When Pt$_{2}$LaSrAs$_{2}$ (P$\bar{3}$m1) is calculated with vdW-DF3-opt2, the N(E) within ~0.2 eV of E$_{F}$ is 0.354 states/eV per atom.

When LiInSe2 (R-3m) is calculated with r2SCAN, the E$_{f}$ is -0.99 eV atom⁻¹.

When Sr2CdC3N6 (C2/m) is calculated with PBEsol, the effective mass of electrons is 0.77 m_0.

When Cu$_{3}$Sc$_{4}$ (R$\bar{3}$m) is calculated with LDA (remark: doubtful: it includes the strain energy of another functional's geometry), the E$_{f}$ is -0.11 eV atom⁻¹.

When Pd$_{2}$NiTi (P4/mmm) is calculated with LDA (remark: doubtful: it includes the strain energy of another functional's geometry), the mixing energy relative to TiNi$_{3}$ and TiPd$_{3}$ in the Pm$\bar{3}$m structure is 31.92 meV per atom.

We ran r2SCAN+D3(BJ) on vanadium diphosphide (VP$_{2}$) (C2/m) ([001] axis strained uniaxially by +0.8%) and found that its N(E) within ~0.2 eV of E$_{F}$ is 0.142 states/eV per atom, its strain energy per atom is 0.929 meV per atom and its uniaxial stress (+ tensile, − compressive) is 2.691 GPa.

We ran GLLB-SC on ordered AlP$_{0.5}$Sb$_{0.5}$ (Pmc2$_{1}$) (at a pressure of 4 GPa) and found that its calculated direct band gap is 1.635 eV.

We ran PBEsol on Ti3Pt (Pm-3n) (-1% biaxial strain in the (111) plane) (remark: without LO-TO splitting) and found that its highest phonon wavenumber at q = 0 (without LO–TO splitting) is 316 1/cm.

We ran rev-vdW-DF2 on YHBrI (R3m) and found that its cell volume per atom is 24.1 Å^3/atom.

We ran LDA on wurtzite magnesium telluride (P6$_{3}$mc) and found that its static k value is 7.9. Experimentally, it has a static permittivity of 6.1 (β, wurtzite).

We ran rVV10 on HfZrSe$_{2}$Te$_{2}$ (P2/m) and found that its cell volume per atom is 28.9 Å^3/atom.

When Y3SbAsSe (C2) is calculated with r2SCAN, the N(E) within ~0.4 eV of E$_{F}$ is 0.297 states/eV per atom, the largest normal-mode wavenumber at the simulation cell's Brillouin-zone center is 215.6 1/cm and the mixing energy relative to Y$_{3}$Sb$_{2}$Se and Y$_{3}$As$_{2}$Se in the Immm structure is 16.92 meV per atom.

We ran r2SCAN on InMn (P6/mmm) ([11$\bar{2}$0] axis strained uniaxially by +1%) and found that its mean lateral strain ε$_{lat}$ is -0.203 %.

We ran r2SCAN on Ag$_{2}$MgSiS$_{4}$ (P$\bar{4}$2m) (remark: doubtful: two programs disagree under PBEsol) and found that its effective mass of electrons is 0.37 m_0.

When SbAl$_{3}$P$_{4}$ (P3m1) is calculated with GFN1-xTB (tight binding), the cell volume per atom is 22.5 Å^3/atom.

We ran r2SCAN on Mg2NiIr (Fm-3m) and found that its ρ$_{calc}$ is 8.758 g/cm3, its nearest-neighbor distance averaged over all atoms is 2.642 Å, its unit-cell edge length a is 6.102 Å and its average Ir-site bond length (8 nearest neighbors) is 2.642 Å.